Calculated properties

When monolayer SnSe2 on a polar monolayer of CuBiP2Se6 (√3×√3 on 1×1 cells, rotated by 30°, the polar layer strained to fit, the polar layer's dipole towards SnSe2, which lies on its side with the Cu) is calculated with r²SCAN+rVV10 (remark: not checked against measurements), the valence band maximum relative to the vacuum above (at 0.50 of the way from Γ to M in the supercell's folded zone) is -5.869 eV, the share of the valence band maximum on layer 1 from the bottom is 98 %, the share of the valence band maximum on layer 2 from the bottom is 2 %, the conduction band minimum relative to the vacuum above (at M in the supercell's folded zone) is -5.211 eV, the share of the conduction band minimum on layer 1 from the bottom is 6 % and the share of the conduction band minimum on layer 2 from the bottom is 94 %.

We ran PBEsol on HSE06 geometries on the Ni_{Hf} defect in zircon-type HfSiO4 (charge -1, spin 3/2, about Cs symmetry, nucleus: O with 1 Si at 1.63 Å, 1 Ni at 2.10 Å and 1 Hf at 2.21 Å, 2.1 Å from the atom with the most spin, mean of 2 alike) (remark: the sign means little, as η is near 1) and found that its quadrupole coupling eQVzz/h of ¹⁷O is -4.04 MHz.

We ran ωB97M-V/C-PCM//B3LYP-D4 on the wet-etch step in which the Ge-O bond of the SiGe oxide model Ge(OH)F2-OSiH3 is acid-hydrolyzed with aqueous H3O⁺ (3 further explicit waters, etchant at 1 mol/L, associative path) (remark: this method missed its lab check; probably too high, as the hydronium must stay beside the bond) and found that its Gibbs energy of the third intermediate relative to the separated reactants (adduct, 25 °C) is 40.4 kJ/mol, its Gibbs energy of the fourth transition state relative to the separated reactants (Ge-O breaks, 25 °C) is 60.3 kJ/mol and its Gibbs energy of the product complex relative to the separated reactants (25 °C) is 56.2 kJ/mol.

When H at the Σ5 (001) twist grain boundary in fcc Cu (one solute atom per 0.64 nm²) is calculated with r2SCAN (remark: only its sign was checked against measurements), the Rice-Wang change in the work of separation per solute atom (negative if embrittling) (solute left where the cleavage finds it) is -0.38 eV and the change in the work of separation per area (solute left where the cleavage finds it) is -0.10 J/m².

We ran r²SCAN with a full core hole on an O atom (neighbours Ga at 1.92 Å (which has 5 O), Zn at 1.97 Å (3 O), In at 2.30 Å (5 O), In at 2.37 Å (6 O); 3.67 Å from the defect) at an O vacancy (charge +2; the missing O was bonded to 1 In, 1 Ga and 1 Zn; nearest metals Zn at 2.3 Å, Zn at 2.8 Å, Ga at 3.0 Å, Ga at 3.0 Å and In at 3.2 Å) in amorphous InGaZnO4 generated with a cooling rate of 3 K/ps (1 eV broadening, energy scale calibrated to ZnO's measured peak) (remark: not checked against measurements; a learned potential made the glass) and found that its peak cross-section of the O K-edge absorption (1st of 3 peaks) is 1.60 Mb, its peak cross-section of the O K-edge absorption (2nd of 3 peaks) is 0.75 Mb and its peak cross-section of the O K-edge absorption (3rd of 3 peaks) is 0.38 Mb.

We ran r²SCAN on r²SCAN+rVV10 geometries on a Cl atom (bonded to Hf; accepting an H bond from O) of intact adsorbed HfCl4 on hydroxylated hexagonal La2O3(0001) with a surface OH concentration of 10.0 × 10¹⁴ cm⁻² (coverage 0.83 per nm²) (remark: one of several forms of this termination; the surface is metastable, as it has a lower form; a bond of the surface opens; a little less sure, as it converged slowly) and found that its Bader charge of Cl (with the core hole, counting its charge) is 0.06 e and its adsorbate's gain of Bader electrons with the core hole (which overstates the charge transfer) is 0.20.

When the etch step (*N)2(*NH)Si(NH2) + HCl(g) → (*N)2(*NH)SiCl + NH3(g) (HCl replacing NH2) on a-Si3N4 with 4.3 NH2/nm² and 4.3 NH/nm² (at the Si that starts bonded to N at 1.71, N at 1.71, N at 1.81 and N at 1.85 Å, whose 1.71 Å bond breaks, 1.16 nm² cell) is calculated with transition-state theory on rev-vdW-DF2//r²SCAN+rVV10 (remark: r2SCAN+rVV10 missed its lab check on barriers; a higher saddle may lie on the way; its edge-sharing tetrahedra may be unusually reactive; one patch of a glass that a learned potential made; one site of one small amorphous model; the saddle covers only a later part of the step; the surface is metastable, as it has a lower form), the log10 of the rate of crossing the barrier in s⁻¹ (from the gas at 1 Torr, per free site, 250 °C) is -3.1 and the log10 of the rate of crossing the barrier in s⁻¹ (from the gas at 1 Torr, per free site, 600 °C) is -0.9.

We ran HSE06 on r²SCAN geometries on an O atom (bonded to 2 Ga and 2 Zn; to 2 Ga and 1 Zn without the defect; 3.30 Å from the defect) at interstitial H (charge +1; as a hydroxyl; nearest metals Ga at 2.4 Å, Zn at 2.6 Å, Zn at 2.6 Å, Ga at 2.6 Å and Zn at 2.7 Å) in amorphous Ga-Zn oxide (Ga:Zn = 1:1) (remark: such values missed their lab check; a learned potential made the glass) and found that its quadrupole coupling C_Q of ¹⁷O is 3.45 MHz.